crystal; symmetry; case; functional; remark; result
gas-phase reaction Sc(N(CH3)2)3 → Sc(CH3NCH2)(N(CH3)2) + HN(CH3)2; -; -; r2SCAN+rVV10//PBE0-D3(BJ); not checked against measurements; reaction enthalpy at 298 K 243.6 kJ/mol
Si0.5Ge0.5(100), with OH on each dimer's Si and H on its Ge, on alternate sides of the row, after replacing 3.3 OH per nm² by Cl; -; removal of one surface atom as SiCl(g), lateral cell area of 1.23 nm²; RPBE//r2SCAN+rVV10; "not checked against measurements; an upper bound; one random arrangement of the alloy"; removal energy (at the easiest site found, with any ligands taken from the surface) 4.53 eV
dissociative electron attachment to gas-phase HNSi yielding Si⁻ and NH; -; parent molecule: iminosilylene; PBE0-D3(BJ)//ωB97X-D3(BJ); not checked against measurements; thermochemical threshold energy at 0 K 4.81 eV
amorphous In-Ga-Zn-O (In:Ga:Zn = 4:2:3); -; "Zn atom (bonded to 5 O; 3.43 Å from the defect) at an O vacancy (charge +2; the missing O was bonded to 2 In, 1 Ga and 1 Zn; nearest metals Ga at 2.0 Å, In at 2.1 Å, In at 2.5 Å, Zn at 2.6 Å and Zn at 3.2 Å)"; r2SCAN meta-GGA; "such values missed their lab check; a learned potential made the glass"; "quadrupole coupling C_Q of ⁶⁷Zn -11.5 MHz; field-gradient asymmetry η 0.58"
amorphous SiO2 with 4.1 OH/nm²; -; reaction OH* + Si(nBu)(OH)3 → C4H11O3Si* + H2O (Si(nBu)(OH)3 = butyltrihydroxysilane), lateral cell area: 1.45 nm²; r2SCAN+rVV10; "one patch of a glass that a learned potential made; the reference surface relaxed to a lower form; the slab has a lower form"; "length of the new Si-O bond in the product 1.61 Å; length of the new H-O bond in the product 0.97 Å"
monoclinic HfO2; P21/c; vacancy of Hf, charge -3, spin 1/2, about C1 symmetry, nucleus: Hf with 7 O at 1.95 to 2.28 Å, 4.65 Å from the atom with the most spin; PBEsol on HSE06 geometries; "this charge is never the stable one; the isotropic part lacks core polarization"; "isotropic ¹⁷⁷Hf hyperfine coupling a 2.27 MHz; axial ¹⁷⁷Hf hyperfine coupling b (A∥ = a + 2b) 0.47 MHz"
hydroxyl-covered α-Al2O3(1-102) bearing 4.1 bridging and 4.1 terminal OH per nm²; -; "surface O atom (bonded to 4 Al; 3.5 Å below the surface's top heavy atom; O-Al 1.85 to 1.97 Å; one of 5 alike)"; r2SCAN ΔSCF on r2SCAN+rVV10 geometries; -; "core-level O 1s binding energy (from the vacuum level, calibrated to one measured line) 536.12 eV; core-level O 1s binding-energy shift (relative to the substrate's own line) 0.30 eV; initial-state part of the O 1s shift (relative to the substrate's own line) 0.15 eV; final-state (screening) part of the O 1s shift (relative to the substrate's own line) 0.15 eV"
wurtzite GaN; P63mc; vacancy of Ga next to interstitial H, charge -1, spin 1/2, about C1 symmetry, nucleus: Ga with 4 N at 1.94 to 1.95 Å, 4.74 Å from the atom with the most spin; PBEsol on HSE06 geometries; "rough, as it's sensitive to the k-mesh; the isotropic part lacks core polarization"; "isotropic ⁶⁹Ga hyperfine coupling a 5.77 MHz; axial ⁶⁹Ga hyperfine coupling b (A∥ = a + 2b) 1.67 MHz"
gas-phase dissociation WCp2H → WCp2 + H; -; -; r2SCAN-D4//ωB97X-D3(BJ); not checked against measurements; bond dissociation energy at 0 K 3.03 eV
bare (0001)-oriented ruthenium surface; -; "C atom (in C14H16Ru; bonded to 3 H and C; one of 2 alike) of reacted Ru(EtCp)2 (split into C14H16Ru (on Ru) and 2 × H (on Ru)), adsorbed at an areal density of 0.99/nm²"; r2SCAN on r2SCAN+rVV10 geometries; other products may be lower; "Bader charge of C (ground state) -0.02 e; range of the initial-state C 1s shifts over the like atoms (highest less lowest) 0.30 eV"
addition reaction MoO2Br2 + H2 → MoH(O)(OH)Br2 in the gas phase; -; -; ωB97X-D3(BJ); -; Hirshfeld charge on the Mo in the product 0.77 e
amorphous InGaZnO4; -; "O atom (bonded to 2 In and 2 Ga; 3.98 Å from the defect) at interstitial H (charge -1; as H on metal; nearest metals Ga at 1.6 Å, In at 2.1 Å, In at 2.7 Å, Zn at 3.3 Å and In at 3.4 Å)"; r2SCAN meta-GGA; "such values missed their lab check; a learned potential made the glass; usually not the lowest form at this charge"; "quadrupole coupling C_Q of ¹⁷O 2.40 MHz; field-gradient asymmetry η 0.42"
gas-phase reaction MoOCl4 + Si(OOH)(OSiH3)3 → MoO(OOSi(OSiH3)3)Cl3 + HCl; -; "second reactant: a molecular model of a hydroperoxide; surface modeled: silica"; transition-state theory with Eckart tunneling on PW6B95-D3(BJ)//ωB97X-D3(BJ); not checked against measurements; "log10 of the rate constant in cm³ molecule⁻¹ s⁻¹ (100 °C, high-pressure limit) -18.1; log10 of the rate constant in cm³ molecule⁻¹ s⁻¹ (200 °C, high-pressure limit) -17.8; log10 of the rate constant in cm³ molecule⁻¹ s⁻¹ (300 °C, high-pressure limit) -17.6; log10 of the rate constant in cm³ molecule⁻¹ s⁻¹ (400 °C, high-pressure limit) -17.5"
gas-phase dissociative ionization e⁻ + Ta(O)Me → TaO⁺ + CH3 + 2 e⁻; -; -; PBE0-D3(BJ)//ωB97X-D3(BJ); not checked against measurements; thermochemical threshold energy at 0 K 10.56 eV
Cu; Fm-3m; freestanding (111) thin film (t = 0.62 nm), 3 layers of atoms, upper face decorated with ordered chlorine adatoms (9 nm⁻²), J ∥ [1-21], T = 300 K; RPBE on rescaled r2SCAN geometries; "not checked against measurements; the adsorbed atoms are so close that they probably repel and overlap"; "ballistic conductance per width 8.80 G₀/nm; ballistic conductance per cross-sectional area 1.07 ×10¹⁵ S/m²; ratio to the bulk's ballistic conductance per area 0.999; ratio to the bulk's conductivity (at the same constant relaxation time) 0.829; ratio to the clean film's ballistic conductance (along the same crystal direction) 0.959"
conversion of HF + As(OH)2(OAs(OH)2) to AsF(OH)2 + As(OH)3 in water; -; 1 molar in pure water, molecules treated as undissociated, explicit solvent omitted; LC-ωPBE-D3(BJ)/SMD//B3LYP-D4; "checked against only a few measurements; the continuum hydrates HF too weakly"; Gibbs energy of reaction at 25 °C -38.8 kJ/mol
reaction Pt(CH3)3(Cp)* → Pt(cyclo[CCHCHCHCH])(CH3)3* + H* on Si-terminated PtSi(011) (axes b < a < c); -; -; harmonic transition-state theory on r2SCAN+rVV10//rev-vdW-DF2; the same calculation in rev-vdW-DF2 missed its lab check on barriers; "log10 of the forward rate constant in s⁻¹ (200 °C) 6.9; log10 of the forward rate constant in s⁻¹ (300 °C) 7.8; log10 of the forward rate constant in s⁻¹ (400 °C) 8.5; log10 of the backward rate constant in s⁻¹ (300 °C, per site at unit coverages) -8.7; log10 of the reaction probability per collision from the gas (300 °C) -1.2"
Si–O bond-breaking step in the wet etching of SiO2 (modeled by the Si(OSiH3)3-OH cluster) by CH3COOH(aq); -; 1 M etchant, 3 more waters treated explicitly, associative channel; r2SCAN-D4/SMD//B3LYP-D4; "this method missed its lab check; the change with temperature is unreliable"; log10 of the Eyring rate per bond in s⁻¹ (80 °C, 1 mol/L of etchant) 1.4
H3O⁺-assisted cleavage of the Si–O bond by HF in water for the Si(OH)F2-OSiH3 cluster model of SiO2; -; reactants plus 3 explicit H2O, preformed etchant complex conc. 1 M, associative mechanism; PBE0-D3(BJ)/SMD//B3LYP-D4; this method missed its lab check; Gibbs energy of the product complex relative to the separated reactants (25 °C) 30.3 kJ/mol
4H-SiC; P63mc; P on Si's site next to a vacancy of C, in its lowest form at each charge; HSE06 hybrid DFT; not checked against measurements; "relaxation volume (charge -1, Fermi level at the valence band top) -2.3 Å³; relaxation volume (charge -1, Fermi level at the conduction band bottom) -2.7 Å³; slope of the formation energy with tensile biaxial strain in the (001) plane (charge -1, Fermi level at the valence band top) 144 meV/%; slope of the formation energy with tensile strain under uniaxial stress along [100] (charge -1, Fermi level at the valence band top, minimum over orientations) -73 meV/%; slope of the formation energy with tensile strain under uniaxial stress along [100] (charge -1, Fermi level at the valence band top, maximum over orientations) 180 meV/%"
β-Si3N4(0001) with 6.0 OH and 6.0 NH per nm²; -; reaction O-H* + MoCp2H2 → O-MoH2(C5H5)* + CpH (MoCp2H2 = bis(cyclopentadienyl)dihydridomolybdenum), 1.50 nm² cell, gas at 10 Pa; transition-state theory on ωB97M-V//r2SCAN+rVV10; "r2SCAN+rVV10 missed its lab check on sticking probabilities; the slab has a lower form"; "log10 of the net rate per site in s⁻¹, ignoring competing reactions (150 °C) -14.2; log10 of the net rate per site in s⁻¹, ignoring competing reactions (250 °C) -11.7; log10 of the net rate per site in s⁻¹, ignoring competing reactions (350 °C) -10.0; log10 of the net rate per site in s⁻¹, ignoring competing reactions (450 °C) -8.8"
bare Mo(110); -; "band of the in-plane vibration of H bonded to three Mo (mixed with the up-and-down vibration of H bonded to three Mo; the higher in wavenumber of 2 such; one mode per cell) at the reacting site before the step Br* + H* → HBr (earlier: HBr dissociates at a bond to H), 1.1 nm² cell"; r2SCAN+rVV10; not checked against measurements; infrared intensity (per cell, field normal to the surface) 0.4 km/mol
gas-phase dissociative ionization e⁻ + PH(tBu) → PH⁺ + tBu + 2 e⁻; -; -; ωB97M-V//ωB97X-D3(BJ); not checked against measurements; thermochemical threshold energy at 0 K 12.57 eV
Si-H bond cleavage in SiH2(GeH3)-H (SiGe cluster model) by aqueous HF; -; 1 M etchant, 3 more waters treated explicitly, associative channel; LC-ωPBE-D3(BJ)/SMD//B3LYP-D4; this method missed its lab check; "Gibbs energy of the reactant complex relative to the separated reactants (25 °C) 26.3 kJ/mol; Gibbs energy of the intermediate relative to the separated reactants (adduct, 25 °C) 81.1 kJ/mol; Gibbs energy of the second transition state relative to the separated reactants (Si-H breaks and H transfer, 25 °C) 83.6 kJ/mol; Gibbs energy of the product complex relative to the separated reactants (25 °C) -31.2 kJ/mol"